GeSn (P6<sub>3</sub>mc) by revTPSS => E<sub>f</sub> 0.03 eV atom⁻¹
HfSeTe (C2/m) by PBE+D3(BJ) => shortest bond length from Te to its first coordination sphere 2.884 angstrom, longest Te–X distance (X = first-shell neighbor) 2.886 angstrom